Calculated properties

Task: estimate the PBE result for Ba2SrTi3O9 in P3m1 (+1% uniaxial strain along [1-100]).
Answer: a 5.727 angstrom, unit-cell edge length c 7.011 angstrom, theoretical density 5.464 g/cm³, mean nearest-neighbour distance 2.051 angstrom, minimum first-shell distance around Ti 1.845 angstrom and longest Ti bond length in the first coordination shell 1.910 angstrom

Q: What does PBEsol give for CuAl2O2S2 in Imma (+1% uniaxial strain along [010])?
A: The a is 5.946 angstrom, the b-axis length is 7.241 angstrom, the unit-cell edge length c is 8.436 angstrom, the theoretical density is 3.906 g/cm³, the mean nearest-neighbour distance is 2.024 angstrom and the minimum first-shell distance around Al is 1.889 angstrom.

Task: estimate the PBE+U result for Eu2Co4Si3Ge in P4mm.
Answer: a 3.950 angstrom and unit-cell edge length c 10.42 angstrom

Q: What does PBE give for Y2CrB6C4 in Pbam?
A: The a is 5.694 angstrom, the b-axis length is 11.32 angstrom and the unit-cell edge length c is 3.753 angstrom.